First-principles data

Compound & Space group & System & Method & Result & experimental value \\
\hline
ZrSe$_{2}$ & R$\bar{3}$m & P = 4 GPa & HSE06+D3(BJ) & calculated E$_{gap}$ 0.34 eV & ZrSe2 (1T, P-3m1) at ambient pressure: band gap = 1.1 eV \\
AgTlSSe & I212121 & - & MACE-MPA-0 (machine-learned potential) & V/N 28.2 Å³ per atom & - \\
gurimite (Ba$_{3}$V$_{2}$O$_{8}$) & - & uniaxial strain ∥ [1$\bar{1}$00]: +1.5%, transverse dimensions constant & HSE06+BSE & lowest direct exciton binding energy 1.980 eV; BSE refractive index at 589 nm 1.993 & - \\
Cs$_{2}$CdS$_{2}$ & Ibam & (010) in-plane biaxial strain of +0.8% & PBEsol & static dielectric constant 10.0 & - \\